Simulation summary

SevenNet-0 (machine-learned potential) run on tetragonal BaZn2AlSn (No. 107) (remark: doubtful: it relaxed to a cell whose proportions differ from the given one's by over 8%) finished: E_f = -0.37 eV atom⁻¹
hybrid DFT (HSE06) run on Ba2SeS2 (C2/m) finished: theoretical direct gap Eg,dir = 2.584 eV
DFT (LDA) run on cubic Pd2AgZn (No. 225), at 16 GPa finished: lowest optical-branch frequency at the BZ center (negative for an imaginary mode) = 183.1 cm-1
MACE-MPA-0 (machine-learned potential) run on rhombohedral Mg2In3GaO8 (No. 166), -2.4% biaxial strain in the (11-20) plane finished: volume per atom = 12.2 Å3/atom
DFT-PBEsol run on orthorhombic Ti4N3 (No. 65) finished: D(E) averaged from about 0.2 eV below to about 0.2 eV above EF = 0.504 states/eV per atom, VRH shear modulus G = 129.2 GPa, modulus of elasticity (Hill average) = 328.8 GPa, νH = 0.273, isotropic aggregate VP = 8.858 km/s, speed of sound (shear waves, polycrystal) = 4.952 km/s
HISS run on beta-WB (No. 63), +1.2% uniaxial strain along [010] finished: lowest optical-branch frequency at the BZ center (negative for an imaginary mode) = 158.9 cm-1
DFT-PBEsol run on Cd2Zn3Te5 (I-4m2), +1.2% shear strain between [100] and [001] (remark: without LO-TO splitting) finished: maximum zone-center phonon frequency (no LO-TO splitting) = 190 cm-1
DFT (r2SCAN) run on tetragonal CuNiSn (No. 129) finished: volume per atom = 15.0 Å3/atom